Calculations on cubic ordered Cd<sub>0.75</sub>Hg<sub>0.25</sub>Te (P-43m, no. 215) with DFT-PBEsol yield a mean phonon thermal conductivity κ<sub>ph</sub> at a temperature of 300 K of 2.366 W/mK and an average κ<sub>L</sub> at room temperature (isotopically pure) of 2.379 W/mK.
With LDA (VWN), we obtain for Nb3CrC4 (Pm-3m) (+2% biaxial strain in the (001) plane) a magnetization M of 0.25 μB/atom.
With DFT-r2SCAN, we obtain for Mg3HgSe4 (Cmmm) (remark: doubtful: the gap is so narrow that the bands may be crossed or inverted) a computed minimum vertical band gap of 0.137 eV.
With DFT-r2SCAN, we obtain for rhombohedral ordered In<sub>0.25</sub>Ga<sub>0.25</sub>Sc<sub>0.5</sub>N (R3m, no. 160) a static k value of 12.1.